First-principles data

formula & symmetry & functional & remark & result \\
\hline
Sm$_{2}$MnTiO$_{6}$ & P2$_{1}$/c & r2SCAN+U & - & max. phonon frequency 675 cm⁻¹; arithmetic mean of the phonon frequencies 320 cm⁻¹; Debye temp. (from avg. phonon frequency) 614 K; maximum phonon gap 17 cm⁻¹; zero-point vibrational energy 59.5 meV per atom; mass-specific isochoric heat capacity at 298 K 0.400 J g⁻¹ K⁻¹ \\
PdP$_{2}$O$_{7}$ & P2$_{1}$/c & r2SCAN & - & max. phonon frequency 1173 cm⁻¹; arithmetic mean of the phonon frequencies 523 cm⁻¹; Debye temp. (from avg. phonon frequency) 1004 K; maximum phonon gap 151 cm⁻¹; zero-point vibrational energy 97.3 meV per atom; mass-specific isochoric heat capacity at 298 K 0.553 J g⁻¹ K⁻¹ \\
kieserite-type MnSeO$_{4}$·H$_{2}$O & - & r2SCAN+U & - & max. phonon frequency 3406 cm⁻¹; highest longitudinal-optic mode frequency at the Brillouin zone centre 3406 cm⁻¹; arithmetic mean of the phonon frequencies 674 cm⁻¹; Debye temp. (from avg. phonon frequency) 1292 K; maximum phonon gap 1682 cm⁻¹; zero-point vibrational energy 125.3 meV per atom \\
CuCo$_{2}$(AsO$_{4}$)$_{2}$ & P$\bar{1}$ & r2SCAN+U & - & max. phonon frequency 904 cm⁻¹; highest longitudinal-optic mode frequency at the Brillouin zone centre 897 cm⁻¹; arithmetic mean of the phonon frequencies 387 cm⁻¹; Debye temp. (from avg. phonon frequency) 743 K; maximum phonon gap 166 cm⁻¹; zero-point vibrational energy 72.0 meV per atom \\
LaAu$_{3}$Sc$_{4}$O$_{12}$ & Im$\bar{3}$ & r2SCAN & - & max. phonon frequency 651 cm⁻¹; highest longitudinal-optic mode frequency at the Brillouin zone centre 651 cm⁻¹; arithmetic mean of the phonon frequencies 347 cm⁻¹; Debye temp. (from avg. phonon frequency) 666 K; maximum phonon gap 29 cm⁻¹; zero-point vibrational energy 64.6 meV per atom \\
B2 YMg & - & r2SCAN & - & max. phonon frequency 229 cm⁻¹; arithmetic mean of the phonon frequencies 150 cm⁻¹; Debye temp. (from avg. phonon frequency) 288 K; maximum phonon gap 45 cm⁻¹; zero-point vibrational energy 27.9 meV per atom; mass-specific isochoric heat capacity at 298 K 0.419 J g⁻¹ K⁻¹ \\
PdSiS$_{3}$ & C2/m & r2SCAN+rVV10 & - & max. phonon frequency 584 cm⁻¹; highest longitudinal-optic mode frequency at the Brillouin zone centre 582 cm⁻¹; arithmetic mean of the phonon frequencies 276 cm⁻¹; Debye temp. (from avg. phonon frequency) 529 K; maximum phonon gap 48 cm⁻¹; zero-point vibrational energy 51.3 meV per atom \\
enargite-type copper thiophosphate & - & r2SCAN & - & max. phonon frequency 509 cm⁻¹; highest longitudinal-optic mode frequency at the Brillouin zone centre 506 cm⁻¹; arithmetic mean of the phonon frequencies 230 cm⁻¹; Debye temp. (from avg. phonon frequency) 442 K; maximum phonon gap 79 cm⁻¹; zero-point vibrational energy 42.8 meV per atom \\
Ag$_{6}$CuF$_{8}$ & C2/m & r2SCAN & has imaginary modes; may be too low, without LO-TO splitting & max. phonon frequency 487 cm⁻¹ \\
CdIn2Se4 & I-42m & r2SCAN+rVV10 & - & max. phonon frequency 239 cm⁻¹; highest longitudinal-optic mode frequency at the Brillouin zone centre 237 cm⁻¹; arithmetic mean of the phonon frequencies 132 cm⁻¹; Debye temp. (from avg. phonon frequency) 254 K; maximum phonon gap 30 cm⁻¹; zero-point vibrational energy 24.6 meV per atom \\
NH$_{4}$CsF$_{2}$ & Pnma & r2SCAN & - & max. phonon frequency 3269 cm⁻¹; highest longitudinal-optic mode frequency at the Brillouin zone centre 3269 cm⁻¹; arithmetic mean of the phonon frequencies 987 cm⁻¹; Debye temp. (from avg. phonon frequency) 1893 K; maximum phonon gap 1022 cm⁻¹; zero-point vibrational energy 183.5 meV per atom \\
HfCoP & Pnma & r2SCAN & may be too low, without LO-TO splitting & max. phonon frequency 419 cm⁻¹ \\